Computed values

Mg4Cd2STe5 (P3m1) by LDA → formation enthalpy -0.7 eV/atom
Zr4CuIn3 (P4/mmm) by rVV10 (remark: doubtful: it includes the strain energy of another functional's geometry) → formation enthalpy -0.2 eV/atom